DFT results

GGA-PBEsol predicts that a random distribution of Nb on the Al sublattice of cubic RuAl [Pm-3m] (6% of Al sites, equivalent to 2.8 per 100 total lattice sites) has a density of states at the Fermi level of 0.78 states/(eV atom).